According to PBEsol, monoclinic CoPt2NiSi4 in Pm, #6 (+2% uniaxial strain along [001], other dimensions held) has a calculated Eg of 0.00 eV. At the HSE06 level, trigonal InGa5PAs5 in P3m1, #156 shows a calculated Eg of 0.93 eV. At the HSE06@PBE level, InAlSb2 in P3m1 shows a calculated Eg of 1.00 eV. At the PBEsol level, monoclinic CaMnSSe in Cm, #8 shows a calculated Eg of 0.50 eV. At the HSEsol level, tetragonal BaTiO3 in P4mm, #99 (+1.2% uniaxial strain along [110]) shows a calculated Eg of 3.18 eV. Experiment gives unstrained BaTiO3 (P4mm) a band gap of 3.1 eV (single crystal). At the PBEsol level, beta-Si3N4 in P63/m (started as P63) shows a calculated Eg of 4.01 eV. Measurements on Si3N4 (amorphous) find a band gap of 5.0 eV (approximate value). At the r2SCAN level, rhombohedral ordered Cd0.5Zn0.5S in R3m, #160 shows a calculated Eg of 1.88 eV. According to rev-vdW-DF2, orthorhombic Al2B3N5 in Fmm2, #42 has a calculated Eg of 2.53 eV.